Simulation summary

Calculations on a Zn dopant on a Mn site in manganese aluminum (MnAl) (Pm-3m) (1 in 16) with r2SCAN+rVV10 yield an energy of substitution of 0.63 eV.
With vdW-DF2, we obtain for Pt substituting for Pd (next to 4 Cu, 4 Mg and 6 Pd) in Mg4Pd5Cu (P4/mmm) (1 in 20) an energy of substitution of -0.21 eV.
Calculations on a Sb dopant on a Te site in ScTlTe2 (R-3m) (1 in 14) with DFT (PBEsol) yield an energy of substitution of 1.18 eV.
With r2SCAN+rVV10, we obtain for a Re dopant on a Nb site in L12 NbRu3 (1 in 8) (remark: doubtful) an energy of substitution of 0.59 eV.
Calculations on a Pb dopant on a Ga site (next to 3 Cu and 3 Ni) in Zr2Ni3CuGa2 (P3m1) (1 in 8) with r2SCAN meta-GGA yield an energy of substitution of 1.45 eV.
With HSE06 hybrid DFT, we obtain for a Mn dopant on a Zn site in CdZnTe2 (P-4m2) (1 in 8) an energy of substitution of -0.26 eV.
With HSE06 hybrid DFT, we obtain for a Si dopant on a Ge site (6-fold site) in monoclinic CaGe2O5 (1 in 8) (remark: doubtful: it includes the strain energy of another functional's geometry) an energy of substitution of -2.83 eV.
With vdW-DF-cx, we obtain for a Pt dopant on a Sn site in calcium tin oxide (CaSnO3) (R-3) (1 in 8) (remark: doubtful: it includes the strain energy of another functional's geometry) an energy of substitution of 3.87 eV.
With r2SCAN meta-GGA, we obtain for a Mo dopant on a Hf site (site 2 of 3) in Hf3Ti3C2N4 (P3m1) (1 in 12) an energy of substitution of 2.63 eV.
With r2SCAN meta-GGA, we obtain for a Ge dopant on an In site in InAlP2 (I-42d) (1 in 8) an energy of substitution of 1.55 eV.
With MACE-MPA-0 (machine-learned potential), we obtain for a Mo dopant on a vanadium site in Ca2VN3 (Cmc2_1) (1 in 6) an energy of substitution of 1.31 eV.
With r2SCAN+rVV10, we obtain for an Au dopant on a Ni site (site 2 of 2) in Ni2AgCuIn8 (P422) (1 in 4) an energy of substitution of -0.09 eV.
With r2SCAN+D3(BJ), we obtain for N substituting for O (site 4 of 8) in Hf3TiO8 (Pm) (1 in 32) (remark: doubtful: it includes the strain energy of another functional's geometry) an energy of substitution of 5.02 eV.
Calculations on a P dopant on an O site in cubic rhenium trioxide (Pm-3m) (1 in 24) with HSE06 hybrid DFT (remark: doubtful) yield an energy of substitution of 4.88 eV.
Calculations on a Rb dopant on a Cs site in double perovskite Cs2NaCeCl6 (1 in 8) with PET-OMat-S (machine-learned potential) yield an energy of substitution of 0.26 eV.
With HSE06 hybrid DFT, we obtain for an Ir dopant on an Al site in delafossite cuprous aluminate (R-3m) (1 in 7) an energy of substitution of 6.51 eV.
With HSE06 hybrid DFT, we obtain for a Ni dopant on a Nb site in niobium monosulfide (NbS) (P3m1) (1 in 18) an energy of substitution of 0.55 eV.
Calculations on a Br dopant on a S site in PdAsS (P2_13) (1 in 8) with r2SCAN+SOC (remark: doubtful: it includes the strain energy of another functional's geometry) yield an energy of substitution of 0.75 eV.
With r2SCAN meta-GGA, we obtain for a Si dopant on a Ga site in In3GaNAs3 (P1) (1 in 4) an energy of substitution of 0.36 eV.
With r2SCAN-L, we obtain for a Si dopant on a Mn site in MnAl12 (Im-3) (1 in 4) (remark: doubtful: it includes the strain energy of another functional's geometry) an energy of substitution of 3.67 eV.
Calculations on an Ir dopant on a Sr site in tetragonal strontium hafnate (I4/mcm) (1 in 6) with vdW-DF-C09 (remark: doubtful: it includes the strain energy of another functional's geometry) yield an energy of substitution of 11.31 eV.
With SOGGA, we obtain for a Hg dopant on a Li site in MgLi3 (Pm-3m) (1 in 24) (remark: doubtful) an energy of substitution of -1.04 eV.
Calculations on a S dopant on an O site (site 2 of 3) in BaO6Cl2 (Fdd2) (1 in 24) with HSE06 hybrid DFT (remark: doubtful) yield an energy of substitution of 2.42 eV.
With PET-OMat-S (machine-learned potential), we obtain for an In dopant on a Sc site (site 1 of 2) in Sc6SnSe5 (C2/m) (1 in 24) an energy of substitution of 2.49 eV.
With r2SCAN+SOC, we obtain for I substituting for Se in a sheet of PtSSe (1 in 12) (remark: doubtful: it includes the strain energy of another functional's geometry) an energy of substitution of 1.30 eV.
Calculations on a Hf dopant on a Bi site in SrBi2O6 (P-31m) (1 in 6) with HSE06 hybrid DFT (remark: doubtful: it includes the strain energy of another functional's geometry) yield an energy of substitution of -5.50 eV.
With HSE06+D3(BJ), we obtain for Br substituting for Se (next to 1 Hf and 2 Sn) in Hf2ZrSn2Se10 (P-1) (1 in 20) (remark: doubtful: it includes the strain energy of another functional's geometry) an energy of substitution of -0.82 eV.
Calculations on Ta substituting for Nb (site 3 of 3) in Nb7Au (P4/mmm) (1 in 28) with r2SCAN meta-GGA yield an energy of substitution of 0.02 eV.
With r2SCAN meta-GGA, we obtain for an Au dopant on a Sn site in LN-type zinc metastannate (1 in 8) an energy of substitution of 6.85 eV.
With r2SCAN+rVV10, we obtain for a Zn dopant on a Mn site in MnFeAs (F-43m) (1 in 8) (remark: doubtful: the run may have ended in a false, metastable or unconverged electronic or spin state) an energy of substitution of 3.58 eV.
Calculations on a Ge dopant on a vanadium site in alpha-vanadium(V) oxide (Pmmn) (1 in 8) with DFT (PBEsol) yield an energy of substitution of 5.01 eV.
With PET-OMat-S (machine-learned potential), we obtain for Bi substituting for Sb (site 2 of 4) in CdAl4Sb4S (Cm) (1 in 12) an energy of substitution of 0.53 eV.